When Ta3W2Ru5 (P2/m) ((001) biaxial strain, ε = -2%) is calculated with PBEsol, the density of states within about 0.2 eV of the Fermi level is 0.643 states/eV per atom.
When Ti2CS2 (I4/mmm) (-1% biaxial strain in the (001) plane) is calculated with LDA (VWN) (remark: doubtful), the density of states within about 0.2 eV of the Fermi level is 0.266 states/eV per atom.